Task: estimate the r2SCAN+rVV10 result for Hf2SnS3Se3 [P3m1].
Answer: calculated widest gap near the Fermi level 0.500 eV and calculated gap between filled and empty levels 0.500 eV